CuBa2Se3 [Immm] by r2SCAN meta-GGA → lowest optical-branch frequency at the BZ center (negative for an imaginary mode) 52.11 cm⁻¹
HfSc2Mg [P4/mmm] by rVV10 → electronic density of states near the Fermi level (within about 0.2 eV) 1.106 states/eV per atom, average electron speed at the Fermi level 2.117 10⁵ m/s
Ni4CuAgAl6 [C2/m] by PET-OMat-S (machine-learned potential) → transverse sound velocity vt of the polycrystalline aggregate 3.036 km s⁻¹, Debye temperature from elastic wave velocities 431.7 K
AlInBaGe2 [P3m1] by HSE06 hybrid DFT (remark: without LO-TO splitting) → highest Γ-point phonon frequency 259 cm⁻¹